crystal & space group & method & remark & energy of mixing ΔE$_{mix}$ (reference states: InGa$_{2}$N$_{3}$ and InSc$_{2}$N$_{3}$, both in space group Cm) [meV/atom] \\
\hline
InScGaN$_{3}$ & Cm & DFT (PBEsol) & doubtful: the cell and its end members may not have kept one structure & 60.74 \\